* Y2NbRu5B2 (space group P4/mbm): DFT (r2SCAN) imaginary dielectric function ε_2 (interband only) at 0.5 eV 83, imaginary dielectric function ε_2 (interband only) at 0.75 eV 46, imaginary dielectric function ε_2 (interband only) at 1 eV 29, imaginary dielectric function ε_2 (interband only) at 1.25 eV 19, imaginary dielectric function ε_2 (interband only) at 1.5 eV 16, imaginary dielectric function ε_2 (interband only) at 2 eV 20